Computed values

Within DFT (r2SCAN), V<sub>15</sub>SbSi<sub>8</sub>O<sub>56</sub> (No. 146) is found to have a net magnetization of 0.0 Bohr magnetons per atom. Within r2SCAN+U, CoZr2O5 (Cmcm) is found to have a net magnetization of 0.0 Bohr magnetons per atom. tellurantimony (Sb<sub>2</sub>Te<sub>3</sub>) was studied in vdW-DF-cx, where its net magnetization equals 0.0 Bohr magnetons per atom. Pb<sub>7</sub>ZrSn<sub>8</sub>Te<sub>16</sub> (lead zirconium tin telluride) (No. 12) was studied in r2SCAN+rVV10 (remark: the magnetic order is undecided), where its net magnetization equals 0.0 Bohr magnetons per atom. Within DFT (r2SCAN), Ti4TaC4 (C2/m) is found to have a net magnetization of 0.0 Bohr magnetons per atom. Pb2IrO6 (P42/mnm) was studied in DFT (r2SCAN) (remark: the magnetic order is undecided), where its net magnetization equals 0.1 Bohr magnetons per atom. Within r2SCAN+rVV10, NbZnAl2 (P4/mmm) is found to have a net magnetization of 0.0 Bohr magnetons per atom. In the lab, MnV2O4 (Fd-3m) shows a saturation moment per atom of 0.293 μB (spinel, 4 K). MnV2O4 (Fd-3m) was studied in DFT (r2SCAN) (remark: the magnetic order is undecided), where its net magnetization equals 0.4 Bohr magnetons per atom. Within r2SCAN+rVV10, RhRu<sub>11</sub>O<sub>48</sub> (rhodium ruthenium oxide) (No. 5) (remark: the magnetic order is undecided) is found to have a net magnetization of 0.0 Bohr magnetons per atom. Within DFT (r2SCAN), Mg3In2O6 (Pmc21) is found to have a net magnetization of 0.0 Bohr magnetons per atom. Within r2SCANh, YNiSb (F-43m) is found to have a net magnetization of 0.0 Bohr magnetons per atom. HfIr<sub>3</sub>B<sub>4</sub> (hafnium iridium boride) (No. 176) was studied in DFT (r2SCAN), where its net magnetization equals 0.0 Bohr magnetons per atom. Within DFT (r2SCAN), CsCu<sub>2</sub>VSe<sub>4</sub> (cesium copper vanadium selenide) (No. 40) is found to have a net magnetization of 0.0 Bohr magnetons per atom. Re<sub>2</sub>O<sub>5</sub>(SO<sub>4</sub>)<sub>2</sub> (No. 32) was studied in r2SCAN+rVV10, where its net magnetization equals 0.0 Bohr magnetons per atom. Zn<sub>3</sub>Ni<sub>36</sub>MnO<sub>40</sub> (zinc nickel manganese oxide) (No. 2) was studied in hybrid DFT (HSE06) (remark: the magnetic order is undecided), where its net magnetization equals 0.0 Bohr magnetons per atom. Within OFR2, hexagonal NbSi<sub>2</sub> is found to have a net magnetization of 0.0 Bohr magnetons per atom. Within hybrid DFT (HSE06), InVO<sub>4</sub>-I is found to have a net magnetization of 0.0 Bohr magnetons per atom. Within DFT (r2SCAN), BaZnSiO<sub>4</sub> (No. 173) is found to have a net magnetization of 0.0 Bohr magnetons per atom. intermetallic Sr<sub>3</sub>Ni<sub>2</sub>Ga<sub>3</sub> (No. 12) was studied in DFT (r2SCAN), where its net magnetization equals 0.0 Bohr magnetons per atom. HfVGe (hafnium vanadium germanide) (No. 139) was studied in DFT (PBEsol), where its net magnetization equals 0.0 Bohr magnetons per atom. Y<sub>5</sub>Al<sub>2</sub>O<sub>2</sub> (yttrium aluminum oxide) (No. 74) was studied in DFT (PBEsol), where its net magnetization equals 0.0 Bohr magnetons per atom. Within DFT (r2SCAN), LaMnFeGe2 (I-4m2) is found to have a net magnetization of 0.0 Bohr magnetons per atom. Within DFT (r2SCAN), CdZn<sub>3</sub>S<sub>4</sub> (cadmium zinc sulfide) (No. 215) is found to have a net magnetization of 0.0 Bohr magnetons per atom. Within hybrid DFT (HSE06), SrMo<sub>2</sub>O<sub>5</sub>(SeO<sub>3</sub>)<sub>2</sub> (No. 2) is found to have a net magnetization of 0.0 Bohr magnetons per atom. ScHf<sub>44</sub>B<sub>90</sub> (scandium hafnium boride) (No. 65) was studied in DFT (r2SCAN), where its net magnetization equals 0.0 Bohr magnetons per atom. Within DFT (PBEsol), In<sub>6</sub>WO<sub>12</sub> (indium tungsten oxide) (No. 148) is found to have a net magnetization of 0.0 Bohr magnetons per atom. Within DFT (r2SCAN), CaO2 (I4/mmm) is found to have a net magnetization of 0.0 Bohr magnetons per atom. Within r2SCAN+rVV10, Cu15Cd8TiSn8Te16S16 (P1) (remark: the magnetic order is undecided) is found to have a net magnetization of 0.0 Bohr magnetons per atom. Within DFT (r2SCAN), NdPr2Si2 (P4/mbm, #127) (remark: 4f moments left out; the magnetic order is undecided) is found to have a net magnetization of 0.1 Bohr magnetons per atom. Within r2SCAN+rVV10, Y<sub>2</sub>O<sub>2</sub>Te (No. 139) is found to have a net magnetization of 0.0 Bohr magnetons per atom. Within DFT (r2SCAN), K<sub>2</sub>SiTe<sub>5</sub> (No. 140) is found to have a net magnetization of 0.0 Bohr magnetons per atom. Within DFT (r2SCAN), CaZnSi<sub>2</sub>P<sub>4</sub> (No. 82) is found to have a net magnetization of 0.0 Bohr magnetons per atom.